Computed values

With r²SCAN, we obtain for BaS4SrTi in P2_1/m an a of 6.868 angstrom, a b-axis lattice constant of 6.783 angstrom and a c-axis lattice parameter of 8.668 angstrom.

With r²SCAN, we obtain for LuSb2O4Cl in P4/mmm an a of 3.745 angstrom and a c-axis lattice parameter of 8.755 angstrom.

Calculations on Co substituting for Ti in rutile TiO2 in P42/mnm (1 in 16) with r²SCAN yield an a of 4.599 angstrom, a c-axis lattice parameter of 2.948 angstrom, a ⟨d⟩ from the doped site to its 6 NNs of 1.953 angstrom and a relative variation of the volume per atom of -0.101 %.

Calculations on a free-standing 2D crystal of Ge2SeTe with GGA-PBEsol yield an a of 4.052 angstrom, a b-axis lattice constant of 4.184 angstrom and a thickness between the outermost atoms of 2.842 angstrom.

Calculations on Ca substituting for La in Ba2LaTaO6 in R-3 (1 in 4) with r²SCAN yield an a of 6.113 angstrom, a c-axis lattice parameter of 14.80 angstrom, a ⟨d⟩ from the doped site to its 6 NNs of 2.324 angstrom and a relative variation of the volume per atom of -1.415 %.

With r²SCAN, we obtain for Ni substituting for Ag in φ-AgIn2 in I4/mcm (1 in 8) an a of 6.851 angstrom, a c-axis lattice parameter of 5.600 angstrom, a ⟨d⟩ from the doped site to its 10 NNs of 2.804 angstrom and a relative variation of the volume per atom of -2.421 %.

With r²SCAN, we obtain for Ga2B3N3As2 in Cm an a of 10.60 angstrom, a b-axis lattice constant of 3.037 angstrom, a c-axis lattice parameter of 7.753 angstrom and a β angle of the conventional unit cell of 119.8 °.

When O2Sr (tetragonal, I4/mmm) is measured, the density is 4.78 g/cm³ (298 K). Calculations on O2Sr in Cmcm with HSE yield an a of 5.142 angstrom, a b-axis lattice constant of 8.279 angstrom, a c-axis lattice parameter of 4.893 angstrom, a density of 3.814 g/cc, an average nearest-neighbor distance of 1.819 angstrom and a minimum distance between any two atoms of 1.473 angstrom.

With GGA-PBEsol, we obtain for a Pd substitutional on Ag (8-fold site) in Ag3Mg3Zn2 in P-1 (1-in-12 replacement) an a of 3.521 angstrom, a b-axis lattice constant of 4.333 angstrom, a c-axis lattice parameter of 9.173 angstrom, a ⟨d⟩ from the doped site to its 8 NNs of 2.760 angstrom and a relative variation of the volume per atom of -0.805 %.

With GGA-PBEsol, we obtain for V substituting for Mn in MnTe2 in Pa-3 (1 in 8) an a of 6.339 angstrom, a ⟨d⟩ from the doped site to its 6 NNs of 2.690 angstrom and a relative variation of the volume per atom of 2.324 %.

With r²SCAN, we obtain for Ta3W2Mo in Cmmm an a of 4.569 angstrom, a b-axis lattice constant of 13.65 angstrom, a c-axis lattice parameter of 6.438 angstrom, a density of 16.65 g/cc, an average nearest-neighbor distance of 2.784 angstrom and a minimum distance between any two atoms of 2.778 angstrom.

With GGA-PBEsol, we obtain for FeMn4Ni4Pt in P4mm an a of 2.893 angstrom, a c-axis lattice parameter of 14.40 angstrom, a density of 9.720 g/cc, an average nearest-neighbor distance of 2.476 angstrom and a minimum distance between any two atoms of 2.393 angstrom.